First-principles data

| Crystal | System | Theory | Remark | Mean length of the stretching bonds [Å] |
|---|---|---|---|---|
| α-cristobalite SiO2(101) with 4.9 single silanols per nm² | band of the Si-O stretch of O bonded to Mo and Si (mixed with the bend of OH bonded to Si; one mode per cell) at the reacting site after the step O-H* + Mo(NMe2)4 → O-Mo(NMe2)3* + HNMe2, 1.6 nm² cell | rev-vdW-DF2 | the product may have lower forms | 1.610 |
| (2×1) Si(001) with H termination everywhere else | band of the symmetric Si-B stretch of BH2 bonded to two Si (one mode per cell) at the reacting site after the step B2H6(g) → BH3* + BH3(g) (at the two atoms of one dimer (bare Si and bare Si)), 2.4 nm² cell | GGA-PBEsol | the product may have lower forms | 2.060 |